{"compound": "a-Ga2O3", "system": "O atom (bonded to 3 Ga at 1.84 to 1.99 Å) (the lower in coupling of 2 such), no defects, quench #8", "method": "LAK on r²SCAN geometries", "remark": "such values missed their lab check; a learned potential made the glass", "quadrupole coupling C_Q of ¹⁷O [MHz]": 4.75}
{"compound": "TaN(100) (cubic, clean, distorted)", "system": "O atom (bonded to C, and to Ta of the surface) of intact adsorbed CF3COOH, θ = 0.65 nm⁻²", "method": "r²SCAN ΔSCF on r²SCAN+rVV10 geometries", "remark": "its lab check passed, but had no case like this; the thin slab distorts; the surface is metastable, as it has a lower form; the slab is probably too thin, so it may be 0.4 eV off", "core-level O 1s binding energy (from the Fermi level, calibrated to one measured line) [eV]": 531.19}
{"compound": "RuCp2 adsorbed on α-cristobalite SiO2(101) with 4.9 OCH3 per nm²", "system": "coverage 0.61 per nm², intact", "method": "HSE06-D3//r²SCAN+rVV10", "remark": "not checked against measurements; distant slab atoms move, so it may depend on the cell's size", "adsorption energy (negative if bound) [eV]": -0.58}
{"compound": "amorphous In-Ga-Zn oxide (In:Ga:Zn = 1:4:1)", "system": "O atom (bonded to 3 Ga; 3.80 Å from the defect) at an O vacancy holding two H (charge +2; as one H on metal and a hydroxyl; the missing O was bonded to 1 In, 1 Ga and 1 Zn; nearest metals Ga at 2.0 Å, In at 2.2 Å, Zn at 2.2 Å, Ga at 3.2 Å and Ga at 3.8 Å)", "method": "LAK on r²SCAN geometries", "remark": "such values missed their lab check; a learned potential made the glass", "quadrupole coupling C_Q of ¹⁷O [MHz]": 4.96}